We ran DFT-r2SCAN on cubic perovskite CaZrO3 (non-spin-polarized) and found that its mass density is 4.28 g/cm^3 and its cohesion energy is 6.66 eV/atom. Experiment gives CaZrO3 (perovskite type, Pnma) a density of 4.621 g/cm³ (X-ray cell volume). We ran DFT-HSE06 on CuAu-ordered In0.5Ga0.5Sb [P-4m2] and found that its theoretical minimum direct energy gap is 0.40 eV and its theoretical energy gap including spin-orbit interaction is 0.14 eV. Experiment gives In0.5Ga0.5Sb (alloy, F-43m) a band gap of 0.43 eV and a band gap of 0.34 eV. We ran DFT-r2SCAN on Ti3Nb2Mo [P21/m] and found that its mass density is 6.93 g/cm^3, its formation energy with respect to competing phases is 23 meV/atom, its cohesion energy is 5.45 eV/atom and its total density of states (TDOS) at E_F is 1.07 per eV per atom. When TiCuIn [P63/mmc] is calculated with DFT-r2SCAN, the theoretical E_gap is 0.00 eV. When V2Si [Pnma] is calculated with DFT-r2SCAN, the rigidity modulus is 116 GPa and the Young's modulus (Y) is 272 GPa. We ran DFT-r2SCAN on Sr2Ru3O8 [C2/m] and found that its cell volume per atom is 13.8 Å3/atom. We ran r²SCAN+rVV10 on La2SbTe3 [P-4m2] and found that its compression modulus is 60 GPa. When Ta2Ni7 [C2/m] is calculated with DFT-r2SCAN, the formation energy per atom is -0.29 eV/atom. When TbRuGa3 [Pm-3m] is calculated with DFT-r2SCAN, the rigidity modulus is 67 GPa and the Young's modulus (Y) is 169 GPa. We ran DFT-r2SCAN on CrGeO2 [R-3m] and found that its net magnetic moment μ is 0.00 Bohr magnetons per atom. When Cu2CdSiSe2S2 [C2] is calculated with DFT-HSE06, the theoretical E_gap is 1.87 eV. When CuSn8Ge15O48 [P1] is calculated with DFT-HSE06, the theoretical E_gap is 1.86 eV. We ran DFT-HSE06 on PbSi53 [F-43m] and found that its theoretical E_gap is 1.04 eV. We ran r²SCAN+rVV10 on Sr3Al2O6 [P21] and found that its rigidity modulus is 32 GPa and its Young's modulus (Y) is 85 GPa. When DyTl3 [Pm-3m] is calculated with DFT-r2SCAN, the formation energy per atom is -0.30 eV/atom. When DyTl3 (Pm-3m) is measured, the formation enthalpy is -32.6 kcal/mol (AuCu3 type, 298 K, DTA). We ran DFT-r2SCAN on In2BiTe [R-3m] and found that its compression modulus is 47 GPa.